Simulation summary

formula	symmetry	case	theory	E_strained − E_unstrained [meV per atom]	applied uniaxial stress (σ > 0 for tension) [GPa]
Al2AsSb	#115	under uniaxial strain of +2% in the [110] direction, other dimensions fixed	PBE+D3(BJ)	2.904	1.833
NbSiC2	P63mc	-0.8% uniaxial strain along [11-20]	PET-OMat-S (machine-learned potential)	0.616	-2.076